When PbNiIn₂O₆ (#146) is calculated with r2SCAN+U shifted to the HSE06 gap, the theoretical onset above band gap is 0.74 eV, the onset of direct absorption at 10 per μm is 3.14 eV, the direct absorption at 589 nm is 0.22 per μm and the efficiency of an ideal solar cell 0.5 μm thick by direct absorption is 12.1 %.

When Ba₄PuN₅ (#79) is calculated with r2SCAN shifted to the HSE06 gap, the theoretical onset above band gap is 0.27 eV, the onset of direct absorption at 10 per μm is 2.32 eV, the direct absorption at 589 nm is 2.8 per μm and the efficiency of an ideal solar cell 0.5 μm thick by direct absorption is 20.4 %.

We ran r2SCAN shifted to the HSE06 gap on BiAlO₃ (#140) and found that its theoretical onset above band gap is 0.06 eV, its onset of direct absorption at 10 per μm is 3.83 eV, its direct absorption at 589 nm is 0.00 per μm and its efficiency of an ideal solar cell 0.5 μm thick by direct absorption is 8.1 %.

When K₃La₃CeSe₈ (#166) is calculated with r2SCAN+rVV10 shifted to the HSE06 gap, the theoretical onset above band gap is 0.24 eV, the onset of direct absorption at 10 per μm is 2.68 eV, the direct absorption at 589 nm is 0.00 per μm and the efficiency of an ideal solar cell 0.5 μm thick by direct absorption is 13.5 %.

When LaCu₂PuO₂Te₂ (#99) is calculated with r2SCAN shifted to the HSE06 gap, the theoretical onset above band gap is 0.03 eV, the onset of direct absorption at 10 per μm is 3.56 eV, the direct absorption at 589 nm is 4.5 per μm and the efficiency of an ideal solar cell 0.5 μm thick by direct absorption is 23.7 %.

When CsTlAsH (P3m1) is calculated with r2SCAN+rVV10 shifted to the HSE06 gap, the theoretical onset above band gap is 0.45 eV, the onset of direct absorption at 10 per μm is 2.15 eV, the direct absorption at 589 nm is 8.4 per μm and the efficiency of an ideal solar cell 0.5 μm thick by direct absorption is 19.3 %.

When Cs2PaSeI5 (I4mm) is calculated with r2SCAN+rVV10 shifted to the HSE06 gap, the theoretical onset above band gap is 0.23 eV, the onset of direct absorption at 10 per μm is 3.20 eV, the direct absorption at 589 nm is 0.00 per μm and the efficiency of an ideal solar cell 0.5 μm thick by direct absorption is 6.1 %.

When K2NaAlBi2 (Ibam) is calculated with r2SCAN+rVV10 shifted to the HSE06 gap, the theoretical onset above band gap is 0.10 eV, the onset of direct absorption at 10 per μm is 1.79 eV, the direct absorption at 589 nm is 19 per μm and the efficiency of an ideal solar cell 0.5 μm thick by direct absorption is 29.5 %.

We ran r2SCAN shifted to the HSE06 gap on Zn₃Ga₂Cr₁₂Se₂₄ (#119) and found that its theoretical onset above band gap is 0.64 eV, its onset of direct absorption at 10 per μm is 2.01 eV, its direct absorption at 589 nm is 13 per μm and its efficiency of an ideal solar cell 0.5 μm thick by direct absorption is 16.8 %.

When BiAl2Te4 (P4/nnc) is calculated with r2SCAN+rVV10 shifted to the HSE06 gap, the theoretical onset above band gap is 0.28 eV, the onset of direct absorption at 10 per μm is 2.52 eV, the direct absorption at 589 nm is 0.00 per μm and the efficiency of an ideal solar cell 0.5 μm thick by direct absorption is 12.8 %.

When TlPrP₂Se₆ (#14) is calculated with r2SCAN+rVV10 shifted to the HSE06 gap (remark: 4f levels left out), the theoretical onset above band gap is 0.21 eV, the onset of direct absorption at 10 per μm is 3.02 eV, the direct absorption at 589 nm is 0.00 per μm and the efficiency of an ideal solar cell 0.5 μm thick by direct absorption is 8.1 %.

When K₄O(NO₂)₂ (#68) is calculated with r2SCAN shifted to the HSE06 gap, the theoretical onset above band gap is 0.02 eV, the onset of direct absorption at 10 per μm is 6.36 eV, the direct absorption at 589 nm is 2.4 per μm and the efficiency of an ideal solar cell 0.5 μm thick by direct absorption is 23.9 %.

When VO₂ (#9) is calculated with r2SCAN+U shifted to the HSE06 gap, the theoretical onset above band gap is 0.01 eV, the onset of direct absorption at 10 per μm is 2.38 eV, the direct absorption at 589 nm is 0.00 per μm and the efficiency of an ideal solar cell 0.5 μm thick by direct absorption is 20.0 %.

We ran r2SCAN+rVV10 shifted to the HSE06 gap on Sb₂S₃ (#11) and found that its theoretical onset above band gap is 0.09 eV, its onset of direct absorption at 10 per μm is 1.92 eV and its efficiency of an ideal solar cell 0.5 μm thick by direct absorption is 28.9 %.

We ran r2SCAN+U+rVV10 shifted to the HSE06 gap on MnCrCl₆ (#5) and found that its theoretical onset above band gap is 0.11 eV, its onset of direct absorption at 10 per μm is 2.38 eV, its direct absorption at 589 nm is 0.33 per μm and its efficiency of an ideal solar cell 0.5 μm thick by direct absorption is 18.4 %.

We ran r2SCAN+rVV10 shifted to the HSE06 gap on C₁₃H₉NO₆ (#2) and found that its theoretical onset above band gap is 0.02 eV, its onset of direct absorption at 10 per μm is 3.01 eV, its direct absorption at 589 nm is 0.00 per μm and its efficiency of an ideal solar cell 0.5 μm thick by direct absorption is 4.5 %.

When CoFeV4O12 (P1) is calculated with r2SCAN+U shifted to the HSE06 gap, the theoretical onset above band gap is 0.06 eV, the onset of direct absorption at 10 per μm is 3.33 eV, the direct absorption at 589 nm is 4.4 per μm and the efficiency of an ideal solar cell 0.5 μm thick by direct absorption is 20.8 %.

When CuV₄O₁₁ (#8) is calculated with r2SCAN shifted to the HSE06 gap, the theoretical onset above band gap is 0.34 eV, the onset of direct absorption at 10 per μm is 3.61 eV, the direct absorption at 589 nm is 0.00 per μm and the efficiency of an ideal solar cell 0.5 μm thick by direct absorption is 5.6 %.

We ran r2SCAN+rVV10 shifted to the HSE06 gap on C₁₃H₁₁ClCuN₃ (#36) and found that its theoretical onset above band gap is 0.29 eV, its onset of direct absorption at 10 per μm is 3.19 eV, its direct absorption at 589 nm is 0.00 per μm and its efficiency of an ideal solar cell 0.5 μm thick by direct absorption is 8.6 %.

We ran r2SCAN shifted to the HSE06 gap on Cr2S3 (P21/m) and found that its theoretical onset above band gap is 0.47 eV, its onset of direct absorption at 10 per μm is 2.32 eV, its direct absorption at 589 nm is 0.71 per μm and its efficiency of an ideal solar cell 0.5 μm thick by direct absorption is 15.1 %.

When Cs2CeCu2Se4 (C2/m) is calculated with r2SCAN+rVV10 shifted to the HSE06 gap, the theoretical onset above band gap is 0.24 eV, the onset of direct absorption at 10 per μm is 1.94 eV, the direct absorption at 589 nm is 16 per μm and the efficiency of an ideal solar cell 0.5 μm thick by direct absorption is 25.4 %.

When Li₂HfSe₃ (#12) is calculated with r2SCAN shifted to the HSE06 gap, the theoretical onset above band gap is 0.66 eV, the onset of direct absorption at 10 per μm is 2.86 eV, the direct absorption at 589 nm is 0.00 per μm and the efficiency of an ideal solar cell 0.5 μm thick by direct absorption is 7.1 %.

When Ca₂TaWO₆ (#146) is calculated with r2SCAN+U shifted to the HSE06 gap, the theoretical onset above band gap is 0.25 eV, the onset of direct absorption at 10 per μm is 2.42 eV, the direct absorption at 589 nm is 0.42 per μm and the efficiency of an ideal solar cell 0.5 μm thick by direct absorption is 16.3 %.

When LaY₃Te₆ (#11) is calculated with r2SCAN+rVV10 shifted to the HSE06 gap, the theoretical onset above band gap is 0.63 eV, the onset of direct absorption at 10 per μm is 2.43 eV, the direct absorption at 589 nm is 5.4 per μm and the efficiency of an ideal solar cell 0.5 μm thick by direct absorption is 16.6 %.

We ran r2SCAN+rVV10 shifted to the HSE06 gap on Bi₂Te₃ (#62) and found that its theoretical onset above band gap is 0.16 eV, its onset of direct absorption at 10 per μm is 1.29 eV, its direct absorption at 589 nm is 60 per μm and its efficiency of an ideal solar cell 0.5 μm thick by direct absorption is 26.8 %.

We ran r2SCAN shifted to the HSE06 gap on Si (Cm) and found that its theoretical onset above band gap is 0.68 eV, its onset of direct absorption at 10 per μm is 2.73 eV, its direct absorption at 589 nm is 0.058 per μm and its efficiency of an ideal solar cell 0.5 μm thick by direct absorption is 10.6 %.

When KHg2AlS4 (I222) is calculated with r2SCAN+rVV10 shifted to the HSE06 gap, the theoretical onset above band gap is 0.63 eV, the onset of direct absorption at 10 per μm is 3.71 eV, the direct absorption at 589 nm is 0.00 per μm and the efficiency of an ideal solar cell 0.5 μm thick by direct absorption is 3.6 %.

We ran r2SCAN+rVV10 shifted to the HSE06 gap on MgAs2 (P21/c) and found that its theoretical onset above band gap is 0.14 eV, its onset of direct absorption at 10 per μm is 2.48 eV, its direct absorption at 589 nm is 4.5 per μm and its efficiency of an ideal solar cell 0.5 μm thick by direct absorption is 28.2 %.

We ran r2SCAN+rVV10 shifted to the HSE06 gap on Sb₂Se₃ (#11) and found that its theoretical onset above band gap is 0.35 eV, its onset of direct absorption at 10 per μm is 1.38 eV, its direct absorption at 589 nm is 47 per μm and its efficiency of an ideal solar cell 0.5 μm thick by direct absorption is 11.6 %.

When ordered Cd₀.₅Zn₀.₅Se (#8) is calculated with r2SCAN+rVV10 shifted to the HSE06 gap, the theoretical onset above band gap is 0.07 eV, the onset of direct absorption at 10 per μm is 3.23 eV, the direct absorption at 589 nm is 3.3 per μm and the efficiency of an ideal solar cell 0.5 μm thick by direct absorption is 23.5 %.

When PbFeNpO₆ (#163) is calculated with r2SCAN+U shifted to the HSE06 gap, the theoretical onset above band gap is 0.08 eV, the onset of direct absorption at 10 per μm is 2.96 eV, the direct absorption at 589 nm is 2.4 per μm and the efficiency of an ideal solar cell 0.5 μm thick by direct absorption is 19.0 %.

We ran r2SCAN shifted to the HSE06 gap on NaMn₂Cr₃S₈ (#160) and found that its theoretical onset above band gap is 0.80 eV, its onset of direct absorption at 10 per μm is 1.91 eV, its direct absorption at 589 nm is 16 per μm and its efficiency of an ideal solar cell 0.5 μm thick by direct absorption is 7.1 %.